First-principles data

r2SCAN with semicore states run on low-density non-crystalline InGaZnO4 (mass density 5.24 g/cm³), O atom (bonded to 1 In, 1 Ga and 1 Zn at 1.84 to 2.12 Å), melt-quench model no. 1, without defects (remark: such values missed their lab check; a learned potential made the glass; the sign means little, as η is near 1) finished: nuclear quadrupole coupling constant C_Q of ¹⁷O = 4.18 MHz
CCSD(T)//ωB97X-D3(BJ) run on gas-phase dissociative ionization e⁻ + nOctSH → CH3CH2CH2CH2CH2CH2CH2CH2 + SH⁺ + 2 e⁻, parent molecule: 1-octanethiol (remark: not checked against measurements) finished: thermochemical reaction threshold ΔE(0 K) = 13.49 eV